Computed values

Ge3Si3N8 (Pm), at 2 GPa; PBE0; calculated direct gap Eg,dir: 5.745 eV
InMo3 (Fm-3m); WC; density of electronic states g(E) within roughly 0.2 eV on either side of the Fermi level: 0.808 states/eV per atom; average vF: 3.820 10⁵ m/s
CsCl-type cobalt monosilicide; r2SCAN meta-GGA; formation energy per atom: -0.35 eV per atom [measured: CoSi (FeSi type, P213): formation enthalpy = -24 kcal/mol, or -0.52 eV/atom]
orthorhombic NbTaAs₂ (No. 44); DFT-LDA; average volume per atom: 16.8 Å³/atom
hexagonal Fe₆LiP₄ (No. 187); DFT (PBE); calculated gap between occupied and unoccupied bands at the sampled k-points (may overestimate the band gap, reported as 0 below 0.1 eV): 0.00 eV
quadruple perovskite calcium copper titanate, +1.5% (001) biaxial strain; SevenNet-0 (machine-learned potential); energy difference ΔE with respect to the unstrained lattice: 5.334 meV/atom; mean in-plane stress (negative in compression): 5.404 GPa
Cd3CoSe2S2 (Amm2), spins ferromagnetic; mBJ; net magnetic moment μ: 0.38 Bohr magnetons per atom
trigonal AlPbGeH (No. 156); RPBE; density of electronic states g(E) within roughly 0.2 eV on either side of the Fermi level: 0.128 states/eV per atom
tetragonal GaInSe₂ (No. 130); DFT (PBEsol) (remark: doubtful); density of electronic states g(E) within roughly 0.4 eV on either side of the Fermi level: 0.112 states/eV per atom
rhombohedral TaBiSn₂O₆ (No. 148), in the Pb₂BiTaO₆ lattice; PBE0@PBE; calculated bandgap: 3.79 eV
TiSiC2 (R3m); DFT (PBE); formation energy per atom: 0.24 eV per atom
Ta7NbC2N2 (Pm), -3.6% biaxial strain in the (010) plane, other dimensions held; DFT (PBEsol); density of electronic states g(E) within roughly 0.4 eV on either side of the Fermi level: 0.338 states/eV per atom; energy difference ΔE with respect to the unstrained lattice: 79.39 meV/atom; mean in-plane stress (negative in compression): -28.66 GPa
spinel cadmium thioaluminate (No. 227); HSE06@PBE; calculated direct gap Eg,dir: 3.517 eV [measured: CdAl2S4 (tetragonal, I-4): band gap = 4.2 eV (approximate)]
D023 zirconium trialuminide (No. 139), +2% (001) biaxial strain; DFT (PBEsol); cell parameter a: 4.064 Å; unit-cell parameter c: 17.03 Å; density: 4.066 g cm⁻³; average nearest-neighbor distance: 2.868 Å; minimum first-shell distance around Al: 2.860 Å; maximum first-shell bond length around aluminum: 3.027 Å [measured: unstrained ZrAl3 (D0_23, I4/mmm): a = 4.01, c = 17.3 Å; unstrained ZrAl3 (tetragonal, I4/mmm): density = 4.1 g/cm³]
monoclinic Zr₅C₃Si₂ (No. 12), at 3 GPa; PET-OMAD-S (machine-learned potential); average volume per atom: 14.9 Å³/atom
tetragonal Nb₃Zr₃C₂N₄ (No. 99), +3% (001) biaxial strain; DFT (PBE) (remark: doubtful); energy difference ΔE with respect to the unstrained lattice: 38.33 meV/atom